BaGa2Se2Te2 (Cccm) by rev-vdW-DF2 => atomic volume 33 Å³ per atom
Cu2CdSiS4 (I-42m) by DFT (PBEsol) => elastic stiffness constant C13 70.78 GPa, elastic stiffness constant C33 104.0 GPa, elastic stiffness constant C44 40.94 GPa, Poisson's ratio from the Hill-averaged bulk and shear moduli 0.339, vL (polycrystal) 5.363 km s⁻¹, S-wave velocity of the polycrystalline material 2.647 km s⁻¹
CsRb2Na3P2 (R-3m), on the lattice of CsRb2Na3As2 by r2SCAN meta-GGA => theoretical electronic band gap 0.6 eV
Zn6S2TeSe3 (P1), +1.5% uniaxial strain along [001] by r2SCAN meta-GGA => static εr 10
AuBr2I2Tl (C2/c) by rVV10 (remark: doubtful: the gap is so narrow that the bands may be inverted) => conduction-band effective mass 0.49 m_0
Ti3NbC2N2 (P4mm) by GFN1-xTB (tight binding) => atomic volume 9 Å³ per atom
ordered CuBS0.5Se1.5 (C2) by r2SCAN meta-GGA => conduction-band effective mass 0.43 m_0
Ge6SSeTe4 (P3m1), -3% (0001) biaxial strain, out-of-plane dimension fixed by r2SCAN+rVV10 => lowest q = 0 optical phonon frequency ν_opt (minus sign if imaginary) 37.03 1/cm
ZnCdSn2P3As (P1), +2% biaxial strain in the (001) plane, other dimensions held by MACE-MPA-0 (machine-learned potential) => ΔE vs. the undeformed cell 8.237 meV/atom, mean in-plane stress (negative in compression) 2.469 GPa
Mo4Pt3Cu intermetallic (Cmm2), lattice parameters set to Mo4Pt3Ag values by DFT (PBEsol) => electronic DOS in a window of about ±0.2 eV centered on the Fermi energy 0.666 states/eV per atom
BeSTeZn (R3m) by DD-RSH-CAM => theoretical electronic band gap 1.9 eV
potassium lithium thorium oxide K2Li2ThO4 (C2/m), ε_biax = -0.75% in the (001) plane by r2SCAN meta-GGA => atomic volume 16 Å³ per atom